Calculated properties

[RPBE-D3//r²SCAN+rVV10] acetylacetone (enol) adsorbed on bare α-Al2O3(0001), coverage 0.73 per nm², reacted: split into C5H7O2 (on Al) and H (on O), 1 O-H bond opened (remark: other products may be lower): adsorption energy with surface reaction, referenced to the gas-phase molecule (exothermic negative) = -2.81 eV
[RPBE-D3//r²SCAN+rVV10] Ti(NMe2)4 adsorbed on Si(100)-(2×1), with one F on each dimer atom, coverage 0.85 per nm², reacted: split into TiC6H18N3F (with F from the surface, unbound) and C2H6N (on Si), 1 Ti-N bond opened (remark: not checked against measurements; other products may be lower): adsorption energy with surface reaction, referenced to the gas-phase molecule (exothermic negative) = -1.43 eV
[rev-vdW-DF2] MoO₂Cl₂ adsorbed on the clean W(110) surface, coverage 0.88 per nm², reacted: split into MoO2Cl (on W) and Cl (on W), 1 Mo-Cl bond opened (remark: the same calculation in r2SCAN+rVV10 missed its lab check; other products may be lower): adsorption energy with surface reaction, referenced to the gas-phase molecule (exothermic negative) = -4.96 eV
[r²SCAN+rVV10] tricarbonyl(2,3-dimethylbutadiene)ruthenium adsorbed on Mo(110), with half a layer of O in threefold hollows (2×1), coverage 0.89 per nm², reacted: split into RuC8H10O2 (on Mo and O) and CO (on Mo), 1 Ru-C bond opened (remark: not checked against measurements; other products may be lower): adsorption energy with surface reaction, referenced to the gas-phase molecule (exothermic negative) = -2.00 eV
[vdW-DF2] COS on O-precovered Ir(111) (quarter monolayer, fcc hollows, 2×2 periodicity), coverage 0.98 per nm², reacted: split into CO (on Ir) and S (on Ir), 1 S-C bond opened (remark: not checked against measurements; other products may be lower): adsorption energy with surface reaction, referenced to the gas-phase molecule (exothermic negative) = -2.08 eV
[RPBE-D3//r²SCAN+rVV10] ZnEt2 adsorbed on bare α-MoO3(010), coverage 0.77 per nm², reacted: split into Zn (on O) and C4H10 (unbound), 2 Zn-C bonds opened and 1 C-C bond formed (remark: not checked against measurements; electrons probably enter the slab's conduction band, so it's sensitive to the cell and method; other products may be lower): adsorption energy with surface reaction, referenced to the gas-phase molecule (exothermic negative) = -1.71 eV
[HSE06-D3//r²SCAN+rVV10] TaCl₅-adsorbed hydroxylated bixbyite Y₂O₃ (111) surface, 3.1 bridging OH groups/nm², coverage 0.52 per nm², reacted: split into TaCl4 (on O and Y) and Cl (on Y), 1 Ta-Cl bond opened (remark: not checked against measurements; other products may be lower): adsorption energy with surface reaction, referenced to the gas-phase molecule (exothermic negative) = -5.08 eV
[RPBE-D3//r²SCAN+rVV10] SiCl₄ on wurtzite ZnO(0001) hydroxylated with 5.6 bridging OH per square nanometre, coverage 0.92 per nm², reacted: split into SiCl3 (on O) and Cl (on Zn), 1 Si-Cl bond opened (remark: not checked against measurements; the slab has an unscreened polarization field; other products may be lower): adsorption energy with surface reaction, referenced to the gas-phase molecule (exothermic negative) = -3.33 eV